Simulation summary

compound; symmetry; case; theory; remark; result; experiment
TmCuMo2O8; I-4; -; DFT-HSE06; 4f levels left out; theoretical smallest valence-to-conduction band separation at the same k-point 2.08 eV; -
Pb2MgUO6 (001) surface; P21/c; -; DFT-r2SCAN; -; surface formation energy 0.59 J m-2; -
thorium oxide sulfide; P4/nmm; -; DFT-r2SCAN; -; magnetic moment 0.00 μB/atom; -
Ga3O3(AsO4); R3m; (02-21)-oriented surface; DFT-r2SCAN; may be polar; surface formation energy 1.33 J m-2; -
double perovskite Ba2NiMoO6; -; temperature: 300, mass of: Ba, mass: 87.6; Boltzmann equation in the hybrid HSE06, with Ba's mass set to 87.6; without scattering by spins; "HSE06 Boltzmann-transport mean phonon thermal conductivity at 300 K with mass substitution on one element 6.78 W m-1 K-1; largest principal value of the HSE06 BTE lattice thermal conductivity tensor at 300 K after mass substitution on one element 6.78 W m-1 K-1; lattice thermal conductivity along the least conductive direction at 300 K (BTE, HSE06, atomic mass of one element changed) 6.78 W m-1 K-1; κ_L,max/κ_L,min at 300 K (HSE06 phonon BTE, mass of one element altered) 1.00; mean lattice thermal conductivity κ_l at 300 K from HSE06 Boltzmann transport, with all elements monoisotopic and one assigned a different mass 6.89 W m-1 K-1; lattice thermal conductivity along the a axis at 300 K from the Boltzmann transport equation using HSE06, with the mass of one element altered 6.78 W m-1 K-1"; -
MgHgCd2Se4; I-42m; -; DFT-HSE06; -; theoretical smallest valence-to-conduction band separation at the same k-point 1.61 eV; -
hexagonal YGaO3; P63cm; -; DFT-r2SCAN; -; "lattice contribution to the thermal conductivity along a at 300 K (Boltzmann transport, r2SCAN functional) 9.55 W m-1 K-1; r2SCAN lattice thermal conductivity κ_L in the b direction at 300 K from the phonon Boltzmann equation 9.55 W m-1 K-1; κ_L along c at 300 K (r2SCAN-BTE) 14.72 W m-1 K-1; phonon mean free path at 50% cumulative lattice thermal conductivity at 300 K (BTE, r2SCAN) 103.7 nm; isotopically pure average lattice thermal conductivity at 300 K (r2SCAN, BTE) 11.38 W m-1 K-1; four-phonon scattering fraction for heat-carrying modes at 300 K from the Boltzmann transport equation with r2SCAN 3.0 %"; -
ordered Sn0.5Si0.5O2; I-4; -; DFT-r2SCAN; -; theoretical smallest valence-to-conduction band separation at the same k-point 4.21 eV; -
InGaSeS; P-3m1; -; r2SCAN+rVV10; -; volume 25.5 Å^3/atom; -
Zr3Tc2Pd; P4/mmm; -; DFT-r2SCAN; -; "shear modulus 69 GPa; Young's modulus of elasticity 182 GPa"; -
La4ThSb5; I4/m; (310) surface; DFT-PBEsol; -; E_vac − E_F 3.63 eV; -
Ba3SrNb2O9 (10-14) surface; P63/m; -; DFT-r2SCAN; -; ionisation energy 5.00 eV; -
Nb3Rh; Pm-3n; -; DFT-r2SCAN; -; theoretical energy gap 0.00 eV; band gap 0 eV (A15, a metal, no gap)
PuNi3-type YNi3 (0001) surface; -; -; DFT-r2SCAN; -; E_vac − E_F 3.06 eV; -
Cu2InSn2; P4/nmm; -; DFT-r2SCAN; -; ΔH_f 0.19 eV per atom; -
Nb3Mo3Al2; Pmm2; spin-orbit: if heavy; DFT-r2SCAN; -; "phonon-limited electrical resistivity at 300 K in the lowest-resistivity direction 99.17 micro-ohm cm; ρ_max/ρ_min over crystal directions 1.22; electrical resistivity due to phonon scattering at 77 K in the Ziman approximation, using r2SCAN with any correction for spin-orbit interaction 16.06 micro-ohm cm; phonon-limited TCR at 300 K (r2SCAN, including any SOC correction) 0.366 % per K; electron transport relaxation time τ_tr at 300 K (Drude model, r2SCAN, incl. any SOC correction) 4.4 fs; unscreened free-carrier plasma energy (r2SCAN meta-GGA, any SOC correction included) 3.18 eV"; -